Simulation summary

According to DFT-HSE06, a Si atom (bonded to 4 Si at 2.35 to 2.43 Å; 0.5 Å into the Si from the interface) in a stack of SiO2/Si(001) under 1.5% biaxial compressive strain (remark: one small model of the interface) has an IAO partial charge on Si in the ground state of -0.19 e.
At the LAK with a full core hole on r2SCAN geometries level, an O atom (neighbours In at 2.03 Å (which has 4 O), In at 2.15 Å (5 O), In at 2.36 Å (6 O); 1.37 Å from the defect) at an O vacancy (charge +2; the missing O was bonded to 3 In; nearest metals In at 2.1 Å, In at 2.3 Å, In at 2.5 Å, In at 2.9 Å and In at 3.4 Å) in amorphous In-Ga-Zn oxide (In:Ga:Zn = 10:1:1) (remark: such values missed their lab check; a learned potential made the glass) shows an O K-edge XAS onset shift vs. the same atom in the defect-free structure of -0.91 eV and a centre-of-gravity shift of the O K-edge absorption spectrum with respect to the same atom in the defect-free cell of -0.63 eV.
According to transition-state theory on optB88-vdW//r2SCAN+rVV10, the reaction [C4H9O3P]H* + HfCl4 → [C4H9O3P]HfCl3* + HCl at a full inhibitor layer of butylphosphonic acid (bound by BuPO3H2 + OH* → PC4H10O3* + H2O; 3.4 per nm²) on amorphous MoO3 surface bearing 4.1 OH groups per square nanometer, a model of the native oxide on Mo metal (1.46 nm² cell, gas at 10 Pa) (remark: not checked against measurements; a chelated product may be lower; from a constrained structure, not a true saddle; one patch of a glass that a learned potential made; with estimated vibrations) has a log10 of the reverse rate constant in s⁻¹ at 250 °C of 10.2.
At the DFT-r2SCAN level, the O_i–C_Si pair in low quartz (silica) (charge 0, C1 symmetry, local vibrational mode: the 5th highest of 5, in a phonon gap) (remark: may lie within the host's longitudinal optical band) shows a modal KE fraction (O neighbor, 1.45 Å from defect O) of 0.24, a modal KE fraction (O neighbour, 1.39 Å from defect C) of 0.23, a squared amplitude of the normalized mass-weighted eigenvector on a nearby Si atom (larger value of 2 such atoms) of 0.16, a mode kinetic energy fraction on the smaller contributor of 2 nearby Si atoms of 0.08, a fraction of the mode's kinetic energy localized on the defect's O atom of 0.06 and a fraction of the mode's kinetic energy on an O atom 1.38 Å from the defect's C (larger fraction of 2 such atoms) of 0.06.
According to r2SCAN+rVV10, MeSO3H adsorbed on Ru(0001), with a quarter layer of O in hcp hollows (2×2) (coverage 0.99 per nm², intact) (remark: not checked against measurements; at best metastable, as a reacted form is lower in r2SCAN+rVV10) has a ΔE_ads (negative means binding) of -1.41 eV.
At the DD-RSH-CAM level, Nb_Zr in monoclinic zirconium dioxide in P21/c, No. 14 (remark: this method missed its lab check on levels) shows a full width at half maximum of the emission band at 300 K for hole capture at charge 0 of 0.70 eV.
According to PBE0-D3(BJ)//ωB97X-D3(BJ), the protolytic elimination of HF from IrF6 + HCOOH to form Ir(HCOO)F5 in the gas phase (remark: the same calculation in ωB97M-V missed its lab check on transition metals' reaction enthalpies; strong spin-orbit coupling is left out) has a heat of reaction ΔH at 298 K of 40.1 kJ/mol.
According to CCSD(T)//PBE0-D3(BJ), the gas-phase reaction TiCl3(OtBu) → TiCl3(OH) + Me2C=CH2 (remark: not checked against measurements) has a single-step enthalpy barrier at 298 K of 170.3 kJ/mol.
At the DFT-HSE06 level, wurtzite ZnO doped with La (4.17% of cation sites), charge-compensated by cation vacancies (2.08% of cation sites) (stress-free, one quasi-random Zn45La2O48 cell) (remark: not checked against measurements) shows a c-axis longitudinal speed of sound under open-circuit conditions of 6.16 km s⁻¹.
At the RPBE + defect scattering theory level, off-center Cl on Al's site in monoclinic CuAl in C2/m, No. 12 (the 2d Al site, cell with β = 125°) (remark: not checked against measurements) shows a direction-averaged residual resistivity per atomic percent in the dilute limit of 18.6 μΩ cm per at.%.
At the LC-ωPBE-D3(BJ)/SMD//B3LYP-D4 level, the aqueous cleavage of the Ge-Ge bond of Ge(GeH3)(OH)2-GeH3 (a cluster model of germanium) by F⁻ (3 further explicit waters, etchant at 1 mol/L, direct path with no adduct) (remark: this method missed its lab check) shows a reactant-complex free energy at 25 °C, referenced to the free reactants of 32.2 kJ/mol, a free energy of TS1 (forming Ge-F, breaking Ge-Ge) relative to isolated reactants at 25 °C of 130.2 kJ/mol, a Gibbs free energy of the intermediate (bond cleaved, new group on the central atom) relative to the separated reactants at 25 °C of 117.6 kJ/mol, a Gibbs free energy of the second transition state (H transfer) relative to the separated reactants at 25 °C of 131.3 kJ/mol and a ΔG_PC relative to isolated reactants (T = 25 °C) of 46.2 kJ/mol.
At the transition-state theory on HSE06-D3(BJ)//r2SCAN+rVV10 level, the reaction [C6H13S]* + Mo(CO)6 → [C6H13S]Mo(CO)5* + CO at a full inhibitor layer of hexanethiol (bound by HexSH + OH* → C6H13S* + H2O; 4.5 per nm²), less one molecule per cell, on amorphous Al2O3 with 7.2 OH per nm² (1.11 nm² cell, gas at 10 Pa) (remark: not checked against measurements; one patch of a glass that a learned potential made; the slab has a lower form; with estimated vibrations) shows a log10(r_net / s⁻¹) per site at 150 °C, competing reactions neglected of -24.2, a log10(r_net / s⁻¹) per site at 250 °C, competing reactions neglected of -19.7 and a log10(r_net / s⁻¹) per site at 350 °C, competing reactions neglected of -16.5.
At the rev-vdW-DF2 on r2SCAN+rVV10 geometries level, the reaction Si-O + HF → Si-F + H-O of one molecule with one Si-O bond in porous organosilica glass (SiCOH) with Me/Si = 2/3 (simulation cell: Si27C18O45H54) (at one 1.62 Å bond picked as typical, with the attacked Si bonded to 3 O and 1 C, and the leaving O to 2 Si at an angle of 139° to the bond) (remark: not checked against measurements; the glass is a bond-switching model) shows an initial-state energy (molecule next to the bond) referenced to the free gas and the bare glass of -0.46 eV.
According to r2SCAN+rVV10//rev-vdW-DF2, the reaction SiFI2* → SiI2* + F* on Si-terminated tetragonal MoSi2(112) (remark: the same calculation in rev-vdW-DF2 missed its lab check; only an estimate, as no saddle converged) has an energy barrier for the surface reaction from the adsorbed initial state of 0.53 eV.
At the DFT-HSE06 level, interstitial H atom in the vicinity of the a-SiO2/a-InGaZnO4 interface (1.5 Å into the amorphous SiO2 from interface 1, bonded to 1 O at charge +1, bonded to 1 In + 1 Zn at charge -1) (remark: one site in one model; shallow levels aren't counted) shows a stable charge state across the a-InGaZnO4 band gap of 1 e.
At the DFT-r2SCAN level, Ti_i in gallium nitride (GaN) (in the lowest form on its migration path) (remark: the supercell may bias an open shell's anisotropy; not checked against measurements) shows a lowest principal value of the elastic dipole tensor for q = +2, E_F = E_VBM (positive = expansive) of 10.9 eV, a P_2 (principal elastic dipole components ordered P_1 ≤ P_2 ≤ P_3, positive = expansive), q = +2, E_F = E_VBM of 22.6 eV and a highest principal component of the elastic dipole tensor, P_max (charge state +2, Fermi level at the valence band maximum, positive for expansion of the host) of 22.6 eV.
According to rev-vdW-DF2, an atomic Cl overlayer on CsCl-type RuSi(110) terminated by both Ru and Si (0.97 nm² cell) (remark: not checked against measurements) has an average formation energy per adsorbed species at 8.2 per square nanometre, relative to Cl2 in the gas phase of -1.56 eV, an average formation energy per adsorbed species at 9.3 per square nanometre, relative to Cl2 in the gas phase of -1.49 eV, an average formation energy per adsorbed species at 10.3 per square nanometre, relative to Cl2 in the gas phase of -1.34 eV and an average formation energy per adsorbed species at 12.3 per square nanometre, relative to Cl2 in the gas phase of -1.09 eV.
At the HSE06 (partly with r2SCAN force constants) + T-matrix and Boltzmann transport level, Se_N in aluminum nitride (AlN) (charge +1, no free-carrier scattering, 1e20 defects/cm³, averaged over directions) (remark: the same calculation in r2SCAN missed its lab check on dopants that give free carriers; the defect's scattering is probably a little low) shows a lattice contribution to the thermal conductivity at 200 K of 186 W/(m·K), a lattice contribution to the thermal conductivity at 400 K of 104 W/(m·K) and a lattice contribution to the thermal conductivity at 600 K of 75.3 W/(m·K).
At the RPBE//rev-vdW-DF2 level, loss of one H atom from adsorbed C2H5 to the surface, forming C2H4* and H*, on Al-terminated Al3Ta(110) shows an energy barrier for the surface reaction from the adsorbed initial state of 1.33 eV.
At the HSE06 on r2SCAN+rVV10 geometries level, yttrium and fluorine co-doped monoclinic HfO2 (P21/c) with cation-site and anion-site dopant fractions of 6.25% and 3.12% respectively (stress-free, one quasi-random Hf30Y2O62F2 cell) (remark: not checked against measurements) shows a theoretical electronic band gap (counting any defect levels) of 5.78 eV.
According to HSE06 ΔSCF on r2SCAN geometries, the V_Si–Zn_Si pair in silicon (Si) (charge 0, atom: Zn with 6 Si at 2.75 Å, part of the defect) (remark: such values missed their lab check, which had only other elements; one k-point can split like atoms by about 0.3 eV) has a Zn 2p BE shift referenced to the zinc-on-silicon defect with charge -2 of 1.60 eV.
At the r2SCAN+rVV10//rev-vdW-DF2 level, the (100) facet of tetragonal titanium trialuminide (Al3Ti) in I4/mmm, No. 139 (axes: 3.8 × 3.8 × 8.6 Å) (remark: not checked against measurements) shows an electron work function of 4.47 eV.
According to ωB97M-V without VV10//ωB97X-D3(BJ), gaseous FeCl2(CO)2 (name: dicarbonyldichloroiron) (remark: not checked against measurements) has a static electronic polarizability (α_xx + α_yy + α_zz)/3 of 12.6 Å³.
At the HSE06 on r2SCAN geometries level, a Zn atom (bonded to 4 O; 3.46 Å from the defect) at interstitial H (charge -1; as a hydroxyl; nearest metals Zn at 2.4 Å, Ga at 2.4 Å, Zn at 2.6 Å, Ga at 2.9 Å and Zn at 3.2 Å) in amorphous multicomponent oxide with In, Ga and Zn cations in a mole ratio of 1:3:6 (remark: such values missed their lab check; a learned potential made the glass; it may ionize in a larger cell; metals trap two of the electrons, and in HSE06 such forms are almost never as stable as charge +1) shows a ⁶⁷Zn quadrupole coupling constant (C_Q) of 14.5 MHz.